Calculated properties

Within optB88-vdW//rev-vdW-DF2, atomic Al adsorbed on Al/Co-terminated CoAl(110) precovered with 6.6 O per nm² (0.91 nm² cell) (remark: the same calculation in rev-vdW-DF2 missed its lab check on clean surfaces) is found to have a formation energy (against Al(s)) of -0.98 eV and a change in adsorption energy from the clean surface (positive if weaker) of -0.38 eV.
A Zn atom (bonded to 4 O; 3.20 Å from the defect) at two interstitial H from a split H2 (charge 0; as one H on metal and a hydroxyl; the metals nearest to either H are Zn at 1.6 Å, Zn at 2.4 Å, Zn at 2.5 Å, In at 2.6 Å and In at 2.7 Å) in amorphous indium zinc oxide with an atomic In:Zn ratio of 1:5 was studied in r²SCAN (remark: not checked against measurements; a learned potential made the glass; includes a lasting rearrangement of the glass; with the core hole its sign may differ), where its initial-state Zn 1s binding-energy shift (relative to its element's mean in the defect-free film) equals -0.52 eV and its initial-state Zn 1s binding-energy shift (relative to the same atom without the defect) equals -0.22 eV.
Within r2SCAN+rVV10, the band of the rock of SiH3 bonded to Si (4 modes per cell) at the reacting site after the step Si2H6(g) → SiH3* + SiH3* (at an adatom and the nearest rest atom (bare Si and bare Si)) on clean Si(111)-2×2 with adatoms (1.5 nm² cell) (remark: not checked against measurements; the product may have lower forms) is found to have an infrared intensity (per cell, field normal to the surface) of 0.0 km/mol.
A carbon substitutional on oxygen next to a calcium substitutional on aluminum in alpha-aluminum oxide in R-3c, #167 (charge -1, spin 1, about C1 symmetry, nucleus: Al with 5 O at 1.86 to 2.01 Å and 1 C at 1.94 Å, 1.94 Å from the atom with the most spin) was studied in HSE, where its quadrupole coupling eQVzz/h of ²⁷Al equals -9.69 MHz, its field-gradient asymmetry η equals 0.16, its net spin on the atom (in its Voronoi cell) equals 0.053 electrons, its net s spin on the atom (in its PAW sphere) equals 0.007 electrons, its net p spin on the atom (in its PAW sphere) equals 0.016 electrons and its net d spin on the atom (in its PAW sphere) equals 0.014 electrons.
Within harmonic transition-state theory on r2SCAN+rVV10//rev-vdW-DF2, CH3OH* → CH2OH* + H* on Mo(110) precovered with 10.7 O/nm² (1.12 nm² cell) (remark: the same calculation in rev-vdW-DF2 missed its lab check on clean surfaces' barriers; the layer rearranges into a lower form than its reference; the layer has a lower arrangement that the search missed) is found to have a log10 of the backward rate constant in s⁻¹ (300 °C, per site at unit coverages) of 3.6.
Within rev-vdW-DF2//r2SCAN+rVV10, the reaction Br(g) → Br(surface) on Br adsorbed on clean Ir(100), coverage 10.2 nm⁻² (1.18 nm² cell) (remark: r2SCAN+rVV10 missed its lab check) is found to have a mean reaction energy (from zero up to this coverage) of -2.69 eV.
An ordered monolayer of the thiol C12H10S (R-SH → RS* + ½ H2, R = biphenyl-4-yl) on adsorbate-free Rh(111) surface (3.22 molecules per nm², 1 per cell) was studied in rev-vdW-DF2 (remark: this kind of calculation missed its lab check; such tilts were far too large), where its tilt of the tails from the surface normal equals 47 degrees.
The reaction Si-O-H* + SiCl4 → Si-O-SiCl3* + HCl (next cycle's ligand exchange; following O-H* + SiCl4 → O-SiCl3* + HCl and then O-SiCl3* + H2O → O-SiCl2(OH)* + HCl and then O-SiCl2(OH)* + H2O → O-SiCl(OH)2* + HCl and then O-SiCl(OH)2* + H2O → O-Si(OH)3* + HCl; the grafted Si is bonded to one O of the surface) on hydroxylated α-cristobalite SiO2(101) (single silanols, 4.9 OH/nm²) (1.63 nm² cell) was studied in transition-state theory on rev-vdW-DF2//r2SCAN+rVV10 (remark: r2SCAN+rVV10 missed its lab check on barriers; a higher saddle may lie on the way), where its log10 of the rate constant of crossing the barrier in s⁻¹ (from the adsorbed state, 300 °C) equals 5.6 and its log10 of the rate constant of crossing the barrier in s⁻¹ (from the adsorbed state, 400 °C) equals 6.5.
Within r²SCAN, a tantalum substitutional on zirconium next to a hydrogen interstitial in monoclinic zirconium dioxide in P21/c, #14 (charge -1, C1 symmetry, local vibrational mode: the 2nd highest of 3) is found to have an isotope shift of the harmonic wavenumber (D in place of the defect's H) of -345.8 cm-1 and a harmonic H/D wavenumber ratio (D in place of the defect's H) of 1.376.
The 102 O atoms in amorphous indium zinc oxide with an atomic In:Zn ratio of 5:1 (defect-free, quenched sample 4) was studied in LAK on r2SCAN geometries (remark: such values missed their lab check; a learned potential made the glass), where its mean size of the quadrupole coupling C_Q of ¹⁷O (over all) equals 2.80 MHz, its mean size of the quadrupole coupling C_Q of ¹⁷O (over the 26 bonded to 3 metals) equals 4.13 MHz and its mean size of the quadrupole coupling C_Q of ¹⁷O (over the 74 bonded to 4 metals) equals 2.34 MHz.
orthorhombic AlNi2Lu2 in Immm, #71 was studied in r²SCAN (remark: not checked against measurements), where its ballistic conductance per area (across the (111) plane) equals 0.601 ×10¹⁵ S/m² and its ballistic conductance per area (mean over all planes) equals 0.554 ×10¹⁵ S/m².
A C atom (bonded to O and Co; one of 5 alike) of intact adsorbed dicobalt hexacarbonyl tert-butylacetylene on clean monoclinic HfO2(-111) slab (coverage 0.76 per nm²) was studied in r2SCAN on r2SCAN+rVV10 geometries (remark: at best metastable, as a reacted form is lower; less sure, as electrons probably drifted into a level that the hole pulls down), where its Bader charge of C (with the core hole, counting its charge) equals 0.45 e and its adsorbate's gain of Bader electrons with the core hole (which overstates the charge transfer) equals 0.13.
Within RPBE, cubic Ru (ruthenium metal) in Fm-3m, #225 (in tension along [211], other stresses relaxed) is found to have a true tensile stress (at 1% tensile strain) of 4.43 GPa, a true tensile stress (at 2.5% tensile strain) of 10.5 GPa and a true tensile stress (at 5% tensile strain) of 19.5 GPa.
An O atom (neighbours In at 2.06 Å (which has 6 O), In at 2.09 Å (4 O), In at 2.12 Å (6 O); 3.33 Å from the defect) at an O vacancy with one H 4.0 Å away (charge 0; as H on metal; the missing O was bonded to 2 In and 2 Ga; the metals nearest to the vacant site are In at 1.7 Å, Zn at 1.8 Å, Ga at 2.2 Å, Ga at 3.2 Å and Ga at 3.6 Å) in a-In–Ga–Zn–O with cation ratio In:Ga:Zn = 2:3:1 was studied in HSE06 on r2SCAN geometries (remark: a learned potential made the glass; it may ionize in a larger cell; this form is never the stable one in HSE06), where its net s spin on the atom (in its PAW sphere) equals 0.007 electrons and its net p spin on the atom (in its PAW sphere) equals 0.052 electrons.
Within PBEsol ΔSCF on r2SCAN+rVV10 geometries, a C atom (bonded to 2 H and C, and to Ge of the surface) of intact adsorbed C2H4 on bare Si0.5Ge0.5(100) in the p(2×2) buckled-dimer reconstruction (coverage 0.82 per nm²) (remark: not checked against measurements; one random arrangement of the alloy) is found to have a core-level C 1s binding-energy shift (relative to C bonded to 2 H and C in gaseous C2H4) of -2.09 eV.
Within r²SCAN, an O atom (neighbours Ga at 1.84 Å (which has 4 O), Zn at 1.87 Å (4 O), Ga at 1.93 Å (3 O); 2.63 Å from the defect) at an O vacancy holding one H (charge -1; as H on metal; the missing O was bonded to 2 Ga and 2 Zn; nearest metals Zn at 1.8 Å, Zn at 2.2 Å, Ga at 2.7 Å, Ga at 3.1 Å and Ga at 3.4 Å) in a-In–Ga–Zn–O with cation ratio In:Ga:Zn = 1:3:6 (remark: not checked against measurements; a learned potential made the glass; it may ionize in a larger cell; metals trap two of the electrons, and in HSE06 such forms are almost never as stable as charge +1; without the cell's charged background, about 0.2 eV higher per unit of positive charge; with the core hole its sign may differ) is found to have an initial-state O 1s binding-energy shift (relative to its element's mean in the defect-free film) of 0.05 eV and an initial-state O 1s binding-energy shift (relative to the same atom without the defect) of -1.00 eV.
the reaction CH3CCHC(CH3)O* → CH3CCHCCH3* + O* on Al-terminated NiAl(100) was studied in rev-vdW-DF2 (remark: a lower path, on which other bonds change too, may exist), where its C-O distance in the transition state (breaking bond) equals 2.01 Å, its magnitude of the transition state's imaginary frequency (rigid slab) equals 277 cm-1, its net Bader charge on the adsorbate in the transition state equals -2.55 e and its zero-point correction to the forward barrier equals -0.06 eV.
Within r2SCAN+rVV10, wurtzite AlN with In on 8.33% of the cation sites and Gd on 8.33% of the cation sites (stress-free, one quasi-random Al40In4Gd4N48 cell, uniform polarization reversal through the layered hexagonal structure) (remark: not checked against measurements) is found to have a switching barrier of 279.0 meV per formula unit, an energy of the reversed state relative to the start, with the dopants left in place of 4.3 meV per formula unit and a spontaneous polarization (half the charge switched along c) of 125.7 μC/cm².
An O atom (bonded to 4 Zn; 2.88 Å from the defect) at an O vacancy (charge 0; the missing O was bonded to 1 Ga and 3 Zn; nearest metals Zn at 1.4 Å, Zn at 1.8 Å, Zn at 1.8 Å, Ga at 3.2 Å and Zn at 3.2 Å) in amorphous Ga-Zn oxide (Ga:Zn = 1:2) was studied in LAK on r2SCAN geometries (remark: such values missed their lab check; a learned potential made the glass; includes a lasting rearrangement of the glass), where its quadrupole coupling C_Q of ¹⁷O equals -2.56 MHz.
Within LAK on r2SCAN geometries, the O atom (of those within 4 Å) whose 1s level changes most at an O vacancy holding one H (charge -1; with two electrons trapped on metals) in InGaZnO4 (amorphous, low density, 5.24 g/cm³) (remark: such values missed their lab check; a learned potential made the glass; some sites may ionize in a larger cell; some sites include a lasting rearrangement of the glass; most sites are probably less stable than at charge +1) is found to have a size of the quadrupole coupling C_Q of ¹⁷O (mean over 30 sites) of 3.55 MHz, a size of the quadrupole coupling C_Q of ¹⁷O (lowest of 30 sites) of 1.43 MHz, a size of the quadrupole coupling C_Q of ¹⁷O (highest of 30 sites) of 5.63 MHz, a scatter (1σ) of the size of the quadrupole coupling C_Q of ¹⁷O (over 30 sites) of 1.16 MHz and a size of the quadrupole coupling C_Q of ¹⁷O (mean over the 3 sites where it's bonded to 1 Ga and 2 Zn) of 4.38 MHz.
an O vacancy with added F near the interface of Si4O5N2 on Si(001) (0.6 Å into the amorphous Si4O5N2 from interface 1) was studied in HISS (remark: one site in one model; shallow levels aren't counted), where its stable charge with the Fermi level at the VBM of Si equals 1 e and its stable charge with the Fermi level at the CBM of Si equals -1 e.
Within PBEsol on HSE06 geometries, B on Si's site next to Mg on Si's site in 4H-SiC in P63mc (4H polytype, charge +1, spin 1, on the quasi-cubic site of Si and the quasi-cubic site of Si, about C1 symmetry, nucleus: Si with 4 C at 1.85 to 1.88 Å, 1.85 Å from the atom with the most spin) (remark: the isotropic part lacks core polarization) is found to have an isotropic ²⁹Si hyperfine coupling a of 8.98 MHz and an axial ²⁹Si hyperfine coupling b (A∥ = a + 2b) of 0.24 MHz.
a Si dangling bond (backed by two Si and one O) with added SH near the interface of HfO2 on Si(001) (0.6 Å into the Si from interface 2, the lower (001) face of Si against HfO2) was studied in r²SCAN (remark: one site in one model; the site was built around H, so may be tight; a lower structure may be missing; the passivant also bonds to other atoms; not checked against measurements), where its passivation reaction energy (negative if exothermic) exchanging atoms with orthorhombic S8 and H2 molecules (Fermi level at mid-gap of Si) equals -1.89 eV and its passivation reaction energy (negative if exothermic) from H2S, releasing 1/2 H2 (Fermi level at mid-gap of Si) equals -1.61 eV.
A random atom in amorphous gallium zinc oxide with an atomic Ga:Zn ratio of 1:5 (defect-free) was studied in LAK ΔSCF on r2SCAN geometries (remark: not checked against measurements; a learned potential made the glass), where its core-level Zn 2p binding-energy shift (relative to its element's mean in the defect-free film, mean over 14 sites) equals 0.06 eV, its core-level Zn 2p binding-energy shift (relative to its element's mean in the defect-free film, lowest of 14 sites) equals -0.70 eV, its core-level Zn 2p binding-energy shift (relative to its element's mean in the defect-free film, highest of 14 sites) equals 0.91 eV, its scatter (1σ) of the core-level Zn 2p binding-energy shift (over 14 sites) equals 0.40 eV, its core-level Zn 2p binding-energy shift (relative to its element's mean in the defect-free film, mean over the 3 sites where it's bonded to 3 O) equals 0.66 eV and its core-level Zn 2p binding-energy shift (relative to its element's mean in the defect-free film, mean over the 10 sites where it's bonded to 4 O) equals -0.10 eV.
Within G0W0@ωB97X-D3(BJ)//ωB97X-D3(BJ), gaseous AuCl (name: gold monochloride) (remark: not checked against measurements) is found to have a binding energy of occupied level 1 (counted from the highest, with levels of like energy grouped) of 10.4 eV, a binding energy of occupied level 2 (counted from the highest, with levels of like energy grouped) of 10.7 eV, a binding energy of occupied level 3 (counted from the highest, with levels of like energy grouped) of 12.1 eV, a binding energy of occupied level 4 (counted from the highest, with levels of like energy grouped) of 13.0 eV, a binding energy of occupied level 5 (counted from the highest, with levels of like energy grouped) of 13.8 eV and a binding energy of occupied level 6 (counted from the highest, with levels of like energy grouped) of 24.0 eV.
A scandium substitutional on aluminum next to interstitial nitrogen in AlN (aluminum nitride) (charge 0, spin 1/2, about Cs symmetry, nucleus: N with 4 Al at 1.87 to 1.91 Å, 3.01 Å from the atom with the most spin, mean of 2 alike) was studied in HSE, where its principal ¹⁴N hyperfine value (smallest in size) equals 2.24 MHz, its principal ¹⁴N hyperfine value (middle in size) equals 2.25 MHz, its principal ¹⁴N hyperfine value (largest in size) equals 4.42 MHz and its core-polarization part of the isotropic ¹⁴N hyperfine coupling equals -0.55 MHz.
C on O's site in Dy2O3 in Ia-3 (with chemical potentials relative to the elements of 0 eV for C and 0 eV for O) was studied in r2SCAN with HSE06 band edges (remark: an unsure finite-size correction; the guest's 4f shell is frozen; not checked against measurements), where its formation energy with Fermi level at valence band top (charge +6) equals -4.08 eV and its formation energy with Fermi level at valence band top (charge +5) equals -2.02 eV.
aluminum and vanadium co-doped ZrO2, antipolar orthorhombic phase (Pbca), at 3.12% and 3.12% of cation sites, respectively (stress-free, one quasi-random Zr30AlVO64 cell) was studied in r²SCAN (remark: not checked against measurements), where its energy relative to the polar Pca21 phase equals 9.2 meV per formula unit.
the transition state of the gas-phase protolysis Rh(hfac)(CO)2 + (CH3)2NNH2 → Rh(CH3N(CH3)NH)(CO)2 + Hhfac (singlet path, step 1 of 2; Hhfac: hexafluoroacetylacetone (enol), hfac: hexafluoroacetylacetonate) was studied in ωB97X-D3(BJ), where its Rh-O distance (bond that the reaction breaks) equals 2.51 Å, its Rh-O Mayer bond order (bond that the reaction breaks) equals 0.21, its H-N distance (bond that the reaction breaks) equals 1.02 Å, its H-N Mayer bond order (bond that the reaction breaks) equals 0.92, its Rh-N distance (bond that the reaction forms) equals 2.09 Å and its Rh-N Mayer bond order (bond that the reaction forms) equals 0.59.
SiH3N(CH3)2* dissociation to SiH2N(CH3)2* + H* on the (10-12) face of Si-terminated NbSi2 carrying 7.8 CH3 per nm² (1.53 nm² cell) was studied in harmonic transition-state theory on RPBE//rev-vdW-DF2 (remark: the surface itself rearranges; may include a further rebuilding of the surface; getting through the layer probably has a higher barrier; may be too fast, as any rise to the separated fragments isn't counted), where its log10 of the forward rate constant in s⁻¹ (200 °C) equals -2.8, its log10 of the forward rate constant in s⁻¹ (300 °C) equals -0.4, its log10 of the forward rate constant in s⁻¹ (400 °C) equals 1.2 and its log10 of the reaction probability per collision from the gas (300 °C, if the layer doesn't block it) equals -18.0.
Within r2SCAN ΔSCF, a nitrogen substitutional on oxygen next to a zirconium substitutional on gallium in β-gallium(III) oxide (charge 0, on the O site with 4 Ga at 1.87 to 2.07 Å and the Ga site with 6 O at 1.94 to 2.07 Å, atom: Zr with 5 O at 2.02 to 2.23 Å and 1 N at 2.11 Å, part of the defect) (remark: such values missed their lab check, which had only other elements) is found to have a core-level Zr 3d binding-energy shift (relative to Zr on Ga's site at charge +1) of -0.90 eV, an initial-state part of the Zr 3d shift (relative to Zr on Ga's site at charge +1) of -0.80 eV and a final-state (screening) part of the Zr 3d shift (relative to Zr on Ga's site at charge +1) of -0.10 eV.
The indium vacancy next to a hydrogen interstitial in InP (indium(III) phosphide) (charge -1, spin 1/2, about Cs symmetry, nucleus: P with 4 In at 2.56 to 2.57 Å, 4.06 Å from the atom with the most spin, mean of 2 alike) was studied in DD-PBE0 on HSE06 geometries (remark: the isotropic part lacks core polarization), where its isotropic ³¹P hyperfine coupling a equals 28.1 MHz and its axial ³¹P hyperfine coupling b (A∥ = a + 2b) equals 17.2 MHz.